DFT results

clean (0001) surface of ruthenium, surface Ru atom (bonded to 9 Ru, and to I of the adsorbate; level with the adsorbate-free surface's top heavy atom; one of 5 alike) beside reacted SiH2I2 (split into Si (on Ru), 2 × H (on Ru) and 2 × I (on Ru)), coverage 0.99 × 10¹⁴ cm⁻²; PBEsol ΔSCF on r2SCAN+rVV10 geometries (remark: its lab check passed, but had no case like this; other products may be lower); Ru 3d5/2 binding energy (referenced to the Fermi level, calibrated to one measured line) 279.71 eV; Ru 3d5/2 chemical shift referenced to the substrate's own Ru 3d5/2 line -0.28 eV
bare (110) face of RuAl, surface Ru atom (bonded to 6 Al and 4 Ru, and to N of the adsorbate; 0.1 Å above the adsorbate-free surface's top heavy atom) beside reacted NO (split into N (on Al and Ru) and O (on Al and Ru)), coverage 1.00 × 10¹⁴ cm⁻²; PBEsol ΔSCF on r2SCAN+rVV10 geometries (remark: its lab check passed, but had no case like this; its calibration, in a metal, may not carry over; other products may be lower); Ru 3d5/2 binding energy (referenced to the Fermi level, calibrated to one measured line) 279.45 eV